DFT results

## CaCu₄La (space group Imm2)
HSE06 results
mean density of states in a window of roughly ±0.2 eV centred on EF: 0.450 states/eV per atom

## B₂Ni₂Ta (space group I4/mmm)
r2SCAN results
formation energy: -0.6 eV per atom

## CuLaPdZn (space group R3m), ε_biax = -3.6% in the (112̄0) plane
PET-OMat-S (machine-learned potential) results
atomic volume: 20 Å³ per atom

## Sc3PS2 (space group Immm)
SevenNet-l3i5 (machine-learned potential) results
remark: without LO-TO splitting
top zone-centre optical mode: 327 1/cm

## ordered Ba₀.₅Ca₀.₅Zn₀.₅Cd₀.₅ (space group F4̄3m)
PBEsol results
ΘD (elastic): 182.7 K

## gupeiite (triiron silicide)
LDA results
mean density of states in a window of roughly ±0.2 eV centred on EF: 1.016 states/eV per atom
Fermi velocity averaged over the Fermi surface: 1.953 10⁵ m/s
spin polarisation in the vicinity of the Fermi level: 12.47 %
maximum site-projected spin moment: 2.455 μ_B
experiment: ordered moment 2.2 μB (DO3, for Fe, Fe [B] site, 8 Fe neighbours)

## Ba₂S₂Se₂Ta (space group I4/mmm)
rMS-RPBEl results
mean density of states in a window of roughly ±0.2 eV centred on EF: 0.506 states/eV per atom

## Pd₂Ta (space group I4/mmm)
MACE-MPA-0 (machine-learned potential) results
arithmetic mean of the Voigt and Reuss shear moduli: 69.42 GPa
Hill-averaged Young's modulus: 188.2 GPa
C11: 265.9 GPa
C12: 240.1 GPa
C13: 141.0 GPa
C33: 372.2 GPa